Simulation summary

MS2 gives Ba2HgS5 [Pnma] a ΔEf of -1.28 eV per atom.